First-principles data

two-layer TaTe4Cl slab
functional: r2SCAN+rVV10
normal stiffness: 48.7 GPa/nm
shear stiffness: 15.5 GPa/nm
gap between the layers' outermost nuclei: 2.047 Å

two-layer (IO)2SO4 slab
functional: r2SCAN+rVV10
remark: this method failed a lab check: normal stiffness
normal stiffness: 86.4 GPa/nm